DFT results

At the r²SCAN level, In on Ti's site in tetragonal BaTiO3 (P4mm) (remark: the perfect host is probably unstable at 0 K) shows a minimum In–O interatomic distance in charge state +1 of 2.09 angstrom and a distance of the In atom from the lattice site, charge +1 of 0.05 angstrom.
At the r²SCAN level, an indium-on-tantalum substitution in Aurivillius-phase SrBi₂Ta₂O₉ (Cmc2₁) (remark: this charge state isn't settled) shows a minimum In–O interatomic distance in charge state -1 of 2.05 angstrom, a distance of the In atom from the lattice site, charge -1 of 0.17 angstrom, a minimum In–O interatomic distance in charge state -2 of 2.07 angstrom and a distance of the In atom from the lattice site, charge -2 of 0.05 angstrom.